Calculated properties

Formula & Case & Method & Remark & Shortest adsorbate–surface Cl–Ir distance [Å] & max. Cl-Ir bond length (adsorbate-substrate) [Å] & z − z(top heavy atom of the adsorbate-free surface) [Å] \\
\hline
adsorbate-free Ir(111) & Cl atom (bonded to 3 Ir of the surface; one of 2 alike) of reacted SOCl2 (split into OS (on Ir) and 2 × Cl (on Ir)), coverage 0.98 per nm² & r²SCAN+rVV10 & other products may be lower & 2.48 & 2.53 & 1.9 \\